First-principles data

At the PBEsol level, the band of the in-plane vibration of H bonded to three Ir (the lower in wavenumber of 2 such; one mode per cell) at the reacting site before the step OMe* + H* → MeOH (earlier: MeOH dissociates at a bond to H) on bare Ir(111) (1.0 nm² cell) (remark: such values missed their lab check in r2SCAN+rVV10) shows a vibrational frequency in the harmonic approximation of 653 cm-1. According to PBEsol, the band of the B-Cl stretch of Cl bonded to B and Mo (mixed with the symmetric Mo-B stretch of B bonded to two Cl and three Mo; one mode per cell) at the reacting site after the step BCl3 → BCl2* + Cl* on bare Mo(110) (1.1 nm² cell) (remark: such values missed their lab check in r2SCAN+rVV10; the product may have lower forms) has a vibrational frequency in the harmonic approximation of 649 cm-1. According to HSE06 at r2SCAN's lattice, a N dopant on an O site complexed with a H interstitial defect in theta-Al2O3 (No. 12) (charge 0, at a 3-fold site of O, Cs symmetry, local vibrational mode: the 2nd highest of 2, a bend or wag of H across its bond to N) (remark: may lie within the host's longitudinal optical band) has a vibrational frequency in the harmonic approximation of 1010 cm-1. At the PBEsol level, the band of the symmetric C-H stretch of CH2 bonded to C and N (one mode per cell) at the reacting site after the step O-H* + (O)2Hf(NEtMe)2* → (O)3Hf(NEtMe)* + HNEtMe (earlier: Hf(NEtMe)4 binds at O-H and loses NEtMe as HNEtMe, then the grafted group loses NEtMe as HNEtMe to another O-H) on a-SiO2 surface at a coverage of 4.1 OH/nm² (1.5 nm² surface cell) (remark: such values missed their lab check in r2SCAN+rVV10; one small patch, and a learned potential made the glass; the product may have lower forms) shows a vibrational frequency in the harmonic approximation of 2891 cm-1.